{"compound": "amorphous Ga-Zn oxide (Ga:Zn = 5:1)", "system": "O atom (neighbours Ga at 1.77 Å (which has 4 O), Ga at 1.85 Å (4 O); 2.72 Å from the defect) at an O vacancy holding one H (charge 0; as H on metal; the missing O was bonded to 3 Ga; nearest metals Ga at 1.7 Å, Ga at 2.2 Å, Ga at 2.3 Å, Zn at 3.2 Å and Ga at 3.5 Å)", "method": "LAK on r2SCAN geometries", "remark": "a learned potential made the glass; this form is never the stable one in HSE06", "s-projected atomic spin population (PAW sphere) [electrons]": 0.003, "p-projected spin density integrated over the atomic PAW sphere [electrons]": 0.039}
{"compound": "amorphous In-Zn oxide (In:Zn = 1:3)", "system": "O atom (neighbours Zn at 1.97 Å (which has 4 O), Zn at 1.99 Å (4 O), Zn at 2.00 Å (4 O), Zn at 2.17 Å (5 O); 2.41 Å from the defect) at interstitial H (charge 0; as H on metal; nearest metals Zn at 1.8 Å, Zn at 1.8 Å, Zn at 2.4 Å, Zn at 3.0 Å and Zn at 3.1 Å)", "method": "r2SCAN", "remark": "a learned potential made the glass; the structure isn't a minimum in HSE06; this form is never the stable one in HSE06", "s-projected atomic spin population (PAW sphere) [electrons]": 0.004, "p-projected spin density integrated over the atomic PAW sphere [electrons]": 0.151}
{"compound": "indium gallium oxide (amorphous, 1 In per 5 Ga)", "system": "Ga atom (neighbours O at 1.90, 1.92, 1.97, 1.99 and 2.03 Å; nearest metal Ga at 2.85 Å; 4.62 Å from the defect) at interstitial H (charge 0; as unbonded H; nearest metals Ga at 2.2 Å, Ga at 2.9 Å, Ga at 3.0 Å, Ga at 3.1 Å and Ga at 3.1 Å)", "method": "HSE06 on r2SCAN geometries", "remark": "a learned potential made the glass; this form is never the stable one in HSE06", "s-projected atomic spin population (PAW sphere) [electrons]": 0.001, "p-projected spin density integrated over the atomic PAW sphere [electrons]": 0.001, "on-site d spin population (PAW sphere) [electrons]": 0.000}
{"compound": "indium gallium oxide (amorphous, 2 In per 1 Ga)", "system": "In atom (neighbours O at 2.02, 2.10, 2.11, 2.20 and 2.27 Å; nearest metal Ga at 3.17 Å; 5.28 Å from the defect) at an O vacancy (charge +1; the missing O was bonded to 1 In and 2 Ga; nearest metals Ga at 2.1 Å, Ga at 2.5 Å, In at 2.6 Å, In at 3.3 Å and Ga at 3.3 Å)", "method": "HSE06 on r2SCAN geometries", "remark": "a learned potential made the glass; it may ionize in a larger cell; this form is never the stable one in HSE06", "s-projected atomic spin population (PAW sphere) [electrons]": 0.008, "p-projected spin density integrated over the atomic PAW sphere [electrons]": 0.002, "on-site d spin population (PAW sphere) [electrons]": 0.000}
{"compound": "indium zinc oxide (amorphous, 1 In per 2 Zn)", "system": "O atom (neighbours Zn at 1.94 Å (which has 5 O), In at 2.06 Å (5 O), In at 2.17 Å (4 O), Zn at 2.29 Å (5 O); 3.17 Å from the defect) at an O vacancy (charge +1; the missing O was bonded to 2 In and 2 Zn; nearest metals In at 1.7 Å, Zn at 2.2 Å, Zn at 2.5 Å, In at 2.6 Å and Zn at 2.9 Å)", "method": "HSE06 on r2SCAN geometries", "remark": "a learned potential made the glass; it may ionize in a larger cell; this form is never the stable one in HSE06", "s-projected atomic spin population (PAW sphere) [electrons]": 0.006, "p-projected spin density integrated over the atomic PAW sphere [electrons]": 0.081}
{"compound": "In-Ga-Zn oxide (amorphous, 2:1:2 metal atomic ratio)", "system": "Ga atom (neighbours O at 1.83, 1.85 and 1.88 Å; nearest metal Zn at 2.83 Å; 1.68 Å from the defect) with the most spin in its sphere at an O vacancy (charge +1; the missing O was bonded to 1 In, 1 Ga and 1 Zn; nearest metals Ga at 1.7 Å, Zn at 2.0 Å, In at 2.1 Å, In at 3.3 Å and Zn at 3.4 Å)", "method": "HSE06 on r2SCAN geometries", "remark": "a learned potential made the glass; the structure isn't a minimum in HSE06; this form is never the stable one in HSE06", "s-projected atomic spin population (PAW sphere) [electrons]": 0.062, "p-projected spin density integrated over the atomic PAW sphere [electrons]": 0.086, "on-site d spin population (PAW sphere) [electrons]": 0.009}
{"compound": "amorphous form of Ga₂O₃", "system": "O atom (neighbours Ga at 1.85 Å (which has 4 O), Ga at 1.89 Å (3 O), Ga at 2.02 Å (5 O); 3.1 Å from the defect) at an O vacancy (charge +1; the missing O was bonded to 3 Ga; nearest metals Ga at 1.9 Å, Ga at 2.0 Å, Ga at 2.2 Å, Ga at 3.1 Å and Ga at 3.3 Å)", "method": "HSE06 on r2SCAN geometries", "remark": "a learned potential made the glass; this form is never the stable one in HSE06", "s-projected atomic spin population (PAW sphere) [electrons]": 0.007, "p-projected spin density integrated over the atomic PAW sphere [electrons]": 0.044}
{"compound": "amorphous InGaZnO4 (cooled at 3 K/ps)", "system": "O atom (neighbours Ga at 1.94 Å (which has 5 O), Ga at 1.99 Å (5 O), Zn at 2.06 Å (4 O), In at 2.22 Å (6 O); H at 2.24 Å; 2.24 Å from the defect) at interstitial H (charge 0; as H on metal; nearest metals In at 2.0 Å, Ga at 2.1 Å, Ga at 2.7 Å, Ga at 2.7 Å and In at 2.8 Å)", "method": "LAK on r2SCAN geometries", "remark": "a learned potential made the glass; the structure isn't a minimum in HSE06; this form is never the stable one in HSE06", "s-projected atomic spin population (PAW sphere) [electrons]": 0.003, "p-projected spin density integrated over the atomic PAW sphere [electrons]": 0.078}
{"compound": "In-Ga-Zn oxide (amorphous, 1:1:2 metal atomic ratio)", "system": "In atom (neighbours O at 2.09, 2.14, 2.15, 2.24 and 2.27 Å; nearest metal Zn at 2.83 Å; 2.19 Å from the defect) at an O vacancy (charge +1; the missing O was bonded to 1 In, 1 Ga and 2 Zn; nearest metals Zn at 1.8 Å, Ga at 1.9 Å, In at 2.2 Å, Zn at 2.4 Å and In at 3.4 Å)", "method": "LAK on r2SCAN geometries", "remark": "a learned potential made the glass; it may ionize in a larger cell; this form is never the stable one in HSE06", "s-projected atomic spin population (PAW sphere) [electrons]": 0.005, "p-projected spin density integrated over the atomic PAW sphere [electrons]": 0.010, "on-site d spin population (PAW sphere) [electrons]": 0.007}
{"compound": "amorphous In-Ga-Zn oxide (In:Ga:Zn = 1:3:2)", "system": "O atom (neighbours Ga at 1.83 Å (which has 3 O), Ga at 1.87 Å (4 O), Zn at 1.99 Å (4 O); 2.79 Å from the defect) at an O vacancy (charge +1; the missing O was bonded to 3 Ga; nearest metals Ga at 1.7 Å, Ga at 1.7 Å, Zn at 3.1 Å, Ga at 3.3 Å and Zn at 3.3 Å)", "method": "HSE06 on r2SCAN geometries", "remark": "a learned potential made the glass; this form is never the stable one in HSE06", "s-projected atomic spin population (PAW sphere) [electrons]": 0.004, "p-projected spin density integrated over the atomic PAW sphere [electrons]": 0.048}
{"compound": "amorphous In-Ga-Zn oxide (In:Ga:Zn = 1:2:1)", "system": "Ga atom (neighbours O at 1.88, 1.92, 1.96, 1.97 and 1.98 Å; nearest metal Ga at 2.87 Å; 4.31 Å from the defect) at an O vacancy (charge +1; the missing O was bonded to 3 In; nearest metals In at 2.0 Å, In at 2.2 Å, In at 2.8 Å, Ga at 3.3 Å and Ga at 3.9 Å)", "method": "LAK on r2SCAN geometries", "remark": "a learned potential made the glass; this form is never the stable one in HSE06", "s-projected atomic spin population (PAW sphere) [electrons]": 0.004, "p-projected spin density integrated over the atomic PAW sphere [electrons]": 0.000, "on-site d spin population (PAW sphere) [electrons]": 0.001}
{"compound": "gallium zinc oxide (amorphous, 1 Ga per 2 Zn)", "system": "O atom (neighbours Ga at 1.93 Å (which has 4 O), Zn at 1.98 Å (4 O), Zn at 2.12 Å (5 O), Ga at 2.18 Å (5 O); H at 2.29 Å; 2.29 Å from the defect) at interstitial H (charge 0; as H on metal; nearest metals Zn at 1.7 Å, Ga at 1.9 Å, Ga at 2.7 Å, Zn at 2.9 Å and Ga at 2.9 Å)", "method": "r2SCAN", "remark": "a learned potential made the glass; the structure isn't a minimum in HSE06; this form is never the stable one in HSE06", "s-projected atomic spin population (PAW sphere) [electrons]": 0.006, "p-projected spin density integrated over the atomic PAW sphere [electrons]": 0.178}
{"compound": "In-Ga-Zn oxide (amorphous, 5:1:6 metal atomic ratio)", "system": "In atom (neighbours O at 2.13, 2.14, 2.14, 2.15 and 2.38 Å; nearest metal In at 3.06 Å; 2.05 Å from the defect) at an O vacancy (charge +1; the missing O was bonded to 2 In and 2 Zn; nearest metals In at 1.7 Å, In at 2.1 Å, Zn at 2.4 Å, Zn at 2.7 Å and Zn at 2.9 Å)", "method": "LAK on r2SCAN geometries", "remark": "a learned potential made the glass; it may ionize in a larger cell; this form is never the stable one in HSE06", "s-projected atomic spin population (PAW sphere) [electrons]": 0.023, "p-projected spin density integrated over the atomic PAW sphere [electrons]": 0.022, "on-site d spin population (PAW sphere) [electrons]": 0.010}
{"compound": "amorphous In-Ga-Zn oxide (In:Ga:Zn = 10:1:1)", "system": "In atom (neighbours O at 2.08, 2.09, 2.14, 2.26 and 2.28 Å; nearest metal In at 3.20 Å; 2.19 Å from the defect) at an O vacancy (charge +1; the missing O was bonded to 4 In; nearest metals In at 2.2 Å, In at 2.2 Å, In at 2.3 Å, In at 2.3 Å and In at 3.4 Å)", "method": "HSE06 on r2SCAN geometries", "remark": "a learned potential made the glass; it may ionize in a larger cell; this form is never the stable one in HSE06", "s-projected atomic spin population (PAW sphere) [electrons]": 0.016, "p-projected spin density integrated over the atomic PAW sphere [electrons]": 0.014, "on-site d spin population (PAW sphere) [electrons]": 0.005}
{"compound": "In-Ga-Zn oxide (amorphous, 3:2:1 metal atomic ratio)", "system": "O atom (neighbours In at 2.11 Å (which has 5 O), In at 2.11 Å (4 O), In at 2.16 Å (6 O); 2.92 Å from the defect) at an O vacancy (charge +1; the missing O was bonded to 2 In and 1 Ga; nearest metals In at 1.8 Å, In at 2.1 Å, Ga at 2.3 Å, In at 3.0 Å and Ga at 3.4 Å)", "method": "LAK on r2SCAN geometries", "remark": "a learned potential made the glass; it may ionize in a larger cell; this form is never the stable one in HSE06", "s-projected atomic spin population (PAW sphere) [electrons]": 0.005, "p-projected spin density integrated over the atomic PAW sphere [electrons]": 0.067}
{"compound": "gallium zinc oxide (amorphous, 1 Ga per 1 Zn)", "system": "Ga atom (neighbours O at 1.79, 1.84 and 1.89 Å; H at 1.70 Å; nearest metal Zn at 2.90 Å; 1.7 Å from the defect) at an O vacancy holding one H (charge 0; as H on metal; the missing O was bonded to 2 Ga and 2 Zn; nearest metals Zn at 1.9 Å, Ga at 2.1 Å, Ga at 2.1 Å, Zn at 2.3 Å and Zn at 3.2 Å)", "method": "LAK on r2SCAN geometries", "remark": "a learned potential made the glass; this form is never the stable one in HSE06", "s-projected atomic spin population (PAW sphere) [electrons]": 0.002, "p-projected spin density integrated over the atomic PAW sphere [electrons]": 0.004, "on-site d spin population (PAW sphere) [electrons]": 0.001}
{"compound": "indium zinc oxide (amorphous, 5 In per 1 Zn)", "system": "O atom (neighbours Zn at 1.88 Å (which has 4 O), Zn at 1.97 Å (4 O), In at 2.06 Å (4 O); H at 2.29 Å; 2.29 Å from the defect) with the most spin in its sphere at interstitial H (charge 0; as H on metal; nearest metals Zn at 1.7 Å, In at 2.1 Å, In at 3.0 Å, In at 3.1 Å and In at 3.2 Å)", "method": "LAK on r2SCAN geometries", "remark": "a learned potential made the glass; the structure isn't a minimum in HSE06; this form is never the stable one in HSE06", "s-projected atomic spin population (PAW sphere) [electrons]": 0.007, "p-projected spin density integrated over the atomic PAW sphere [electrons]": 0.286}
{"compound": "gallium zinc oxide (amorphous, 1 Ga per 5 Zn)", "system": "H atom (neighbours Zn at 1.71 Å (which has 4 O), Zn at 1.75 Å (3 O); nearest O at 2.42 and 2.52 Å) at interstitial H (charge 0; as H on metal; nearest metals Zn at 1.7 Å, Zn at 1.7 Å, Zn at 2.4 Å, Ga at 3.0 Å and Ga at 3.3 Å)", "method": "LAK on r2SCAN geometries", "remark": "a learned potential made the glass; this form is never the stable one in HSE06", "s-projected atomic spin population (PAW sphere) [electrons]": 0.143}
{"compound": "indium zinc oxide (amorphous, 2 In per 1 Zn)", "system": "Zn atom (neighbours O at 1.96, 2.02, 2.02 and 2.20 Å; nearest metal Zn at 2.81 Å; 2.32 Å from the defect) at an O vacancy (charge +1; the missing O was bonded to 2 In and 2 Zn; nearest metals In at 1.8 Å, Zn at 2.3 Å, Zn at 2.6 Å, In at 2.6 Å and Zn at 3.3 Å)", "method": "LAK on r2SCAN geometries", "remark": "a learned potential made the glass; it may ionize in a larger cell; this form is never the stable one in HSE06", "s-projected atomic spin population (PAW sphere) [electrons]": 0.000, "p-projected spin density integrated over the atomic PAW sphere [electrons]": 0.017, "on-site d spin population (PAW sphere) [electrons]": 0.026}
{"compound": "In-Ga-Zn oxide (amorphous, 4:2:3 metal atomic ratio)", "system": "O atom (neighbours Zn at 2.16 Å (which has 5 O), In at 2.18 Å (5 O), In at 2.20 Å (5 O), In at 2.26 Å (5 O); 2.82 Å from the defect) at an O vacancy (charge +1; the missing O was bonded to 4 In; nearest metals In at 2.2 Å, In at 2.3 Å, In at 2.4 Å, In at 2.5 Å and In at 3.2 Å)", "method": "LAK on r2SCAN geometries", "remark": "a learned potential made the glass; it may ionize in a larger cell; this form is never the stable one in HSE06", "s-projected atomic spin population (PAW sphere) [electrons]": 0.008, "p-projected spin density integrated over the atomic PAW sphere [electrons]": 0.035}
{"compound": "In-Ga-Zn oxide (amorphous, 3:1:2 metal atomic ratio)", "system": "H atom (neighbours In at 1.84 Å (which has 4 O), In at 2.25 Å (3 O); nearest O at 2.70 and 2.95 Å) at an O vacancy holding one H (charge 0; as H on metal; the missing O was bonded to 3 In; nearest metals In at 2.0 Å, In at 2.2 Å, In at 2.4 Å, Zn at 3.4 Å and Zn at 3.5 Å)", "method": "HSE06 on r2SCAN geometries", "remark": "a learned potential made the glass; it may ionize in a larger cell; this form is never the stable one in HSE06", "s-projected atomic spin population (PAW sphere) [electrons]": 0.013}
{"compound": "amorphous In-Ga-Zn oxide (In:Ga:Zn = 1:3:6)", "system": "In atom (neighbours O at 2.04, 2.06, 2.07 and 2.10 Å; H at 2.30 Å; nearest metal Zn at 3.21 Å; 2.3 Å from the defect) at interstitial H (charge 0; as H on metal; nearest metals Zn at 1.7 Å, In at 2.3 Å, Zn at 2.5 Å, Ga at 2.6 Å and Ga at 3.2 Å)", "method": "HSE06 on r2SCAN geometries", "remark": "a learned potential made the glass; the structure isn't a minimum in HSE06; this form is never the stable one in HSE06", "s-projected atomic spin population (PAW sphere) [electrons]": -0.008, "p-projected spin density integrated over the atomic PAW sphere [electrons]": -0.008, "on-site d spin population (PAW sphere) [electrons]": 0.003}
{"compound": "In-Ga-Zn oxide (amorphous, 1:1:4 metal atomic ratio)", "system": "Ga atom (neighbours O at 1.92, 1.94, 1.94 and 2.03 Å; nearest metal Zn at 2.80 Å; 1.77 Å from the defect) with the most spin in its sphere at an O vacancy (charge +1; the missing O was bonded to 1 In, 1 Ga and 2 Zn; nearest metals Ga at 1.8 Å, Zn at 2.2 Å, In at 2.5 Å, Zn at 2.6 Å and Zn at 3.2 Å)", "method": "HSE06 on r2SCAN geometries", "remark": "a learned potential made the glass; this form is never the stable one in HSE06", "s-projected atomic spin population (PAW sphere) [electrons]": 0.089, "p-projected spin density integrated over the atomic PAW sphere [electrons]": 0.078, "on-site d spin population (PAW sphere) [electrons]": 0.015}
{"compound": "In-Ga-Zn oxide (amorphous, 2:1:1 metal atomic ratio)", "system": "In atom (neighbours O at 2.10, 2.18, 2.18, 2.20, 2.29 and 2.39 Å; nearest metal In at 3.20 Å; 5.14 Å from the defect) at an O vacancy (charge +1; the missing O was bonded to 3 In and 1 Zn; nearest metals In at 1.9 Å, Zn at 2.2 Å, In at 2.3 Å, In at 2.4 Å and Ga at 3.3 Å)", "method": "LAK on r2SCAN geometries", "remark": "a learned potential made the glass; this form is never the stable one in HSE06", "s-projected atomic spin population (PAW sphere) [electrons]": 0.002, "p-projected spin density integrated over the atomic PAW sphere [electrons]": 0.000, "on-site d spin population (PAW sphere) [electrons]": 0.000}
{"compound": "indium gallium oxide (amorphous, 1 In per 2 Ga)", "system": "In atom (neighbours O at 1.99, 2.04 and 2.10 Å; nearest metal Ga at 2.82 Å; 2.17 Å from the defect) with the most spin in its sphere at an O vacancy (charge +1; the missing O was bonded to 1 In and 2 Ga; nearest metals Ga at 1.5 Å, Ga at 2.1 Å, In at 2.2 Å, Ga at 3.4 Å and Ga at 3.4 Å)", "method": "LAK on r2SCAN geometries", "remark": "a learned potential made the glass; this form is never the stable one in HSE06", "s-projected atomic spin population (PAW sphere) [electrons]": 0.059, "p-projected spin density integrated over the atomic PAW sphere [electrons]": 0.097, "on-site d spin population (PAW sphere) [electrons]": 0.006}
{"compound": "amorphous form of In₂O₃", "system": "O atom (neighbours In at 2.21 Å (which has 6 O), In at 2.28 Å (6 O), In at 2.30 Å (5 O), In at 2.32 Å (4 O); 2.46 Å from the defect) at an O vacancy holding one H (charge 0; as H on metal; the missing O was bonded to 3 In; nearest metals In at 1.6 Å, In at 2.1 Å, In at 2.4 Å, In at 3.1 Å and In at 3.8 Å)", "method": "HSE06 on r2SCAN geometries", "remark": "a learned potential made the glass; this form is never the stable one in HSE06", "s-projected atomic spin population (PAW sphere) [electrons]": 0.005, "p-projected spin density integrated over the atomic PAW sphere [electrons]": 0.056}
{"compound": "amorphous In-Zn oxide (In:Zn = 1:1)", "system": "In atom (neighbours O at 2.09, 2.17, 2.21 and 2.26 Å; nearest metal Zn at 3.01 Å; 2.01 Å from the defect) with the most spin in its sphere at an O vacancy (charge +1; the missing O was bonded to 2 In and 1 Zn; nearest metals In at 2.0 Å, Zn at 2.1 Å, In at 2.2 Å, In at 3.1 Å and In at 3.3 Å)", "method": "LAK on r2SCAN geometries", "remark": "a learned potential made the glass; it may ionize in a larger cell; this form is never the stable one in HSE06", "s-projected atomic spin population (PAW sphere) [electrons]": 0.115, "p-projected spin density integrated over the atomic PAW sphere [electrons]": 0.090, "on-site d spin population (PAW sphere) [electrons]": -0.001}